Crystal  Symmetry  Case  Functional  Result  measured
Ni  -  ε_biax = -1.5% in the (111) plane, all other strains zero  GGA-PBEsol  net spin moment 0.61 μ_B/atom  unstrained Ni (Fm-3m): saturation moment per atom = 0.6 μB (bulk value)
ordered CdSe0.5Te0.5  #115  -1.6% equibiaxial strain in (001)  HSE06@PBE  calculated min. direct gap 1.179 eV  -
NiLi4TeO6  #5  -  PBE+U  net spin moment 0.17 μ_B/atom  -
TiSnO4  #31  -  r²SCAN  calculated min. direct gap 2.105 eV  -